a-InGaZnO (In:Ga:Zn = 2:2:1), O atom (bonded to 1 In and 2 Ga; 3.23 Å from the defect) at interstitial H (charge -1; as a hydroxyl; nearest metals Ga at 2.7 Å, Zn at 2.7 Å, In at 2.9 Å, In at 2.9 Å and In at 3.1 Å) by DFT-r2SCAN (remark: such values missed their lab check; a learned potential made the glass; metals trap two of the electrons, and in HSE06 such forms are almost never as stable as charge +1) -> ¹⁷O quadrupolar coupling constant C_Q 5.39 MHz, quadrupolar asymmetry parameter ηQ 0.38